DFT results

Crystal; Space group; Case; Theory; Remark; Magnetic moment per atom [Bohr magnetons per atom]
Ni2CoCl5Br; Cm, #8; -; rev-vdW-DF2; -; 0.8
ReNa2I6; R-3, #148; -; rev-vdW-DF2; -; 0.3
Fe2As; P4/nmm; -; revPBE; -; 1.1
L12 NiFe3; -; -; PBE; -; 1.5
Co3Mn3AsSb2; P-62m, #189; -; PBE; -; 1.1
CoMgO2 (100); Pmn2_1, #31; 9.8 Å film; PBE; not the ground state; 0.8
FeSi; -; (10-10) slab, about 7 Å thick, with Ge for the outermost Si; LDA; -; 0.4
FeC2N2S2; C2/m, #12; -; rev-vdW-DF2; -; 0.6